Calculated properties

crystal  symmetry  system  theory  result
cubic CCaNi3  Pm-3m  -  DFT-LDA  DOS near EF (about ±0.2 eV) 0.967 states/eV per atom; largest local magnetic moment (spin contribution) 0.001 Bohr magnetons
CsLiCdF4  P4/mmm  on the lattice of CsLiCoF4  r2SCAN meta-GGA  mean distance to the closest neighbouring atom 2.214 Å; ⟨dNN⟩ (Cd site, 6-fold coordination) 2.060 Å
MoSi2-type Al2Os  -  under biaxial strain of +0.8% in the (001) plane  DFT (PBE)  calculated energy band gap 0.3 eV
Heusler Au2InTm  Fm-3m  -  PBE+U  net spin moment 0.4 Bohr magnetons per atom